Simulation summary

the 180° domain wall on (010) in polar orthorhombic (Pca21) ZrO2 (with the tetragonal pattern kept and the polar layers in register, strained across the polar axis by -1.5% along a and 0% along b) was studied in LDA on r2SCAN+rVV10 geometries (remark: not checked against measurements; may be far too low, as this method favours a form midway through the step), where its barrier for rigid one-step wall motion, O staying in its cation tetrahedron equals 20.7 mJ/m².